In1 N4 Sc3 (Cmmm, no. 65), Ge$_{N}$ center (next to 2 In and 4 Sc), site fraction 1/16 by r2SCANh (remark: doubtful) -> net spin magnetisation per cell 0.500 μB, highest spin magnetic moment among all atomic sites 0.097 μB
Cl1 Cs2 P1 Ti1 (P-6m2, no. 187) by SevenNet-0 (machine-learned potential) -> compression modulus 21 GPa
MgGeN2 (R-3m), neutral H interstitial, 28-atom cell, from the pure elements by MACE-MPA-0+D3(BJ) (machine-learned potential) -> formation energy E$_f$ 1.31 eV
Ag2 Ni1 Sn1(100) (P4/nmm, no. 129), 4.2 Å thick film by PBE -> WF 4.25 eV
palladium thiophosphate (P-3m1, no. 164), neutral Va$_{P}$ center, 26-atom host supercell, chemical potentials taken from the elemental phases by PBE+D3(BJ) -> formation energy E$_f$ 2.65 eV
carbon (Fmmm, no. 69), two-dimensional structure, 3-layer stack by r2SCAN -> calculated energy gap 0.00 eV; vs measured: C (graphene): band gap 0.0 eV (monolayer, large-area graphene, zero-gap)
Mo1 Ni3(100) (Pmmn, no. 59), 4.1 Å thick film by LDA -> ⟨d$_{NN}$⟩ 2.381 Å, geometric slab thickness excluding atomic radii 2.104 Å, min. internuclear distance 2.360 Å
Zn2InAl3O8 (Cm) by r2SCAN (remark: doubtful: it includes the strain energy of another functional's geometry) -> heat of formation -2.50 eV per atom
Hf1 Se4 Sn1 (Pc, no. 7) by PBE -> volume per atom 24.6 Å³/atom
silver nitrite (Imm2, no. 44), two-dimensional structure, 3-layer stack by r2SCAN+D4 -> E$_{vac}$ − E$_{VBM}$ 6.52 eV
In2 Mg1 Sb1 (Cm, no. 8) by PBE -> D(E) averaged from about 0.4 eV below to about 0.4 eV above E$_F$ 0.347 states/eV per atom
monoclinic InGaO$_3$(100) (C2/m, no. 12), 19.1 Å thick film by PBEsol+D3 (remark: doubtful: it includes the strain energy of another functional's geometry) -> specific surface energy 0.79 J/m²